DFT results

1. HfCo5 (F-43m), neutral Co-on-Hf antisite, 24-atom cell: HISS electronic density of states near the Fermi level (within about 0.4 eV) 0.343 states/eV per atom
2. Nb5Te4 (I4/m), substitutional La impurity at the Nb site (12-fold site), sublattice concentration 1/15: rev-vdW-DF2 electronic density of states near the Fermi level (within about 0.4 eV) 0.686 states/eV per atom
3. TlCoF6 (R-3), substitutional Pb impurity at the Tl site, sublattice concentration 1/4: r2SCAN+rVV10 (remark: doubtful: the run may have ended in a false, metastable or unconverged electronic or spin state) electronic density of states near the Fermi level (within about 0.4 eV) 0.221 states/eV per atom, spin polarization near the Fermi level -99.98 %, largest on-site spin moment 3.079 μB
4. Mg5Rh6Bi (Cmmm): PBEsol electronic density of states near the Fermi level (within about 0.4 eV) 0.398 states/eV per atom, Hill shear modulus 74.00 GPa, VRH-averaged elastic modulus E 188.0 GPa, polycrystalline Poisson's ratio ν (Hill average) 0.270, aggregate compressional wave velocity VP 5.213 km/s, speed of sound (shear waves, polycrystal) 2.926 km/s